{"compound": "TiV₈W₃(101̄0)", "space_group": "P3m1, no. 156", "method": "r2SCAN meta-GGA", "surface energy [J/m2]": 3.03}
{"compound": "RhCu₂(011̄2)", "space_group": "P3̄m1, no. 164", "method": "r2SCAN meta-GGA", "surface energy [J/m2]": 1.98}
{"compound": "Nb3Zn3N", "space_group": "Fd-3m", "system": "(211) surface", "method": "r2SCAN+rVV10", "surface energy [J/m2]": 2.47}
{"compound": "EuNi₂Sb₂(103)", "space_group": "I4/mmm, no. 139", "method": "r2SCAN+rVV10", "surface energy [J/m2]": 0.78}
{"compound": "CaNbO3", "space_group": "Pnma", "system": "(111) surface", "method": "r2SCAN meta-GGA", "surface energy [J/m2]": 1.50}
{"compound": "SrPt₂As₂(212̄)", "space_group": "P2₁/c, no. 14", "method": "r2SCAN meta-GGA", "surface energy [J/m2]": 0.74}
{"compound": "MgPtIn", "space_group": "Pnma", "system": "(111) surface", "method": "r2SCAN meta-GGA", "surface energy [J/m2]": 1.01}
{"compound": "Ba₂ZnSe₃(111)", "space_group": "Pnma, no. 62", "method": "r2SCAN+rVV10", "surface energy [J/m2]": 0.64}
{"compound": "K2Nb3F9", "space_group": "P-1", "system": "(100) surface", "method": "r2SCAN meta-GGA", "surface energy [J/m2]": 0.24}
{"compound": "Sb₅Se(001)", "space_group": "Imm2, no. 44", "method": "r2SCAN+rVV10", "surface energy [J/m2]": 0.39}
{"compound": "Zr₁₅TiO₃₂(113̄)", "space_group": "P1, no. 1", "method": "r2SCAN meta-GGA", "surface energy [J/m2]": 1.17}
{"compound": "wurtzite ZnO(213̄0)", "space_group": "P6₃mc, no. 186", "method": "r2SCAN meta-GGA", "surface energy [J/m2]": 1.17}